DFT results

La$_3$Cu$_3$Sb$_4$ [I-43d]
functional: r2SCAN
volumetric mass density: 7.52 g/cm^3
decomposition energy ΔE$_d$ (compound minus competing phases): -6 meV/atom
cohesive energy (E$_{coh}$): 4.31 eV atom⁻¹

AuSc$_7$In$_8$F$_{48}$ [R-3]
functional: r2SCAN
volumetric mass density: 4.06 g/cm^3
decomposition energy ΔE$_d$ (compound minus competing phases): 16 meV/atom
cohesive energy (E$_{coh}$): 4.77 eV atom⁻¹

FeB-type titanium monosilicide [Pnma]
functional: r2SCAN
volumetric mass density: 4.28 g/cm^3
decomposition energy ΔE$_d$ (compound minus competing phases): -45 meV/atom
cohesive energy (E$_{coh}$): 5.46 eV atom⁻¹
DOS at E$_F$: 0.24 per eV per atom
observed: density = 4.34 g/cm³ (orthorhombic, printed as specific gravity)

CuAu-ordered In$_{0.5}$Ga$_{0.5}$Sb
functional: r2SCAN+rVV10
volumetric mass density: 5.63 g/cm^3
decomposition energy ΔE$_d$ (compound minus competing phases): 18 meV/atom
cohesive energy (E$_{coh}$): 2.99 eV atom⁻¹

MnRu16Si15 [Fm-3m]
functional: r2SCAN
volumetric mass density: 8.75 g/cm^3
decomposition energy ΔE$_d$ (compound minus competing phases): 7 meV/atom
cohesive energy (E$_{coh}$): 6.08 eV atom⁻¹
DOS at E$_F$: 0.17 per eV per atom

Zr$_5$In$_2$C$_3$ [R-3m]
functional: r2SCAN
volumetric mass density: 6.91 g/cm^3
cohesive energy (E$_{coh}$): 6.49 eV atom⁻¹
DOS at E$_F$: 0.244 per eV per atom

MgNi$_2$Sn$_2$ [Cmcm]
functional: r2SCAN
volumetric mass density: 6.53 g/cm^3
decomposition energy ΔE$_d$ (compound minus competing phases): 226 meV/atom
cohesive energy (E$_{coh}$): 3.53 eV atom⁻¹
DOS at E$_F$: 0.44 per eV per atom

Mn$_3$Al$_2$Ge [Cmmm]
functional: r2SCAN
volumetric mass density: 5.80 g/cm^3
decomposition energy ΔE$_d$ (compound minus competing phases): 19 meV/atom
cohesive energy (E$_{coh}$): 3.71 eV atom⁻¹
DOS at E$_F$: 0.41 per eV per atom

La2PdCu5 [P21/m]
functional: r2SCAN
volumetric mass density: 8.14 g/cm^3
decomposition energy ΔE$_d$ (compound minus competing phases): 45 meV/atom
cohesive energy (E$_{coh}$): 4.20 eV atom⁻¹
DOS at E$_F$: 0.44 per eV per atom

La$_3$GaO$_6$ [Cmc2$_1$]
functional: r2SCAN
volumetric mass density: 6.12 g/cm^3
decomposition energy ΔE$_d$ (compound minus competing phases): -6 meV/atom
cohesive energy (E$_{coh}$): 6.51 eV atom⁻¹

Ni3AlO6 [R3]
functional: r2SCAN
volumetric mass density: 5.61 g/cm^3
cohesive energy (E$_{coh}$): 5.05 eV atom⁻¹
DOS at E$_F$: 0.39 per eV per atom

La$_7$In$_3$ [Immm]
functional: r2SCAN+rVV10
volumetric mass density: 6.84 g/cm^3
decomposition energy ΔE$_d$ (compound minus competing phases): 8 meV/atom
cohesive energy (E$_{coh}$): 4.20 eV atom⁻¹
DOS at E$_F$: 0.96 per eV per atom

FeB-type LaSi [Pnma]
functional: r2SCAN
volumetric mass density: 5.35 g/cm^3
decomposition energy ΔE$_d$ (compound minus competing phases): -28 meV/atom
cohesive energy (E$_{coh}$): 5.10 eV atom⁻¹
DOS at E$_F$: 0.70 per eV per atom
observed: density = 5.43 g/cm³ (X-ray)

ordered Rb$_{1.5}$K$_{0.5}$O [C2/m]
functional: r2SCAN
volumetric mass density: 3.68 g/cm^3
decomposition energy ΔE$_d$ (compound minus competing phases): 5 meV/atom
cohesive energy (E$_{coh}$): 2.54 eV atom⁻¹

MgAl$_2$GeN$_4$ [Pmn2$_1$]
functional: r2SCAN+rVV10
volumetric mass density: 3.91 g/cm^3
decomposition energy ΔE$_d$ (compound minus competing phases): 5 meV/atom
cohesive energy (E$_{coh}$): 5.30 eV atom⁻¹

Sc$_2$Rh$_6$B [Fm-3m]
functional: r2SCAN
volumetric mass density: 9.44 g/cm^3
decomposition energy ΔE$_d$ (compound minus competing phases): -76 meV/atom
cohesive energy (E$_{coh}$): 6.02 eV atom⁻¹
DOS at E$_F$: 0.59 per eV per atom